Computed values

low-cristobalite SiO₂(101) (single-silanol coverage: 4.9 nm⁻²), band of the O-H stretch of weakly hydrogen-bonded OH bonded to Si (the higher in wavenumber of 2 such; 2 modes per cell) at the reacting site before the step O-H* + HfCp2Me2 → O-Hf(C5H5)2Me* + CH4, 1.6 nm² cell
functional: rev-vdW-DF2
remark: not checked against measurements
per-cell infrared absorption intensity for light polarized normal to the surface: 5.4 km/mol

H-terminated Si(100)-(2×1) (one H per dimer atom), band of the symmetric Al-C stretch of CH3 bonded to Al (one mode per cell) at the reacting site after the step Si-H* + AlMe3 → Si-AlMe2* + CH4, 1.2 nm² cell
functional: DFT (PBEsol)
remark: not checked against measurements; the product may have lower forms; rough, from few k-points
in-plane infrared intensity I_x + I_y per cell: 11 km/mol

bare m-HfO₂(1̄11), band of the symmetric C-H stretch of CH3 bonded to Si (the higher in wavenumber of 2 such; one mode per cell) at the reacting site after the step SiMe2(NMe2)2 → SiMe2(NMe2)* + NMe2*, 1.3 nm² cell
functional: DFT (PBEsol)
remark: not checked against measurements; the product may have lower forms; rough, from few k-points
in-plane infrared intensity I_x + I_y per cell: 2.1 km/mol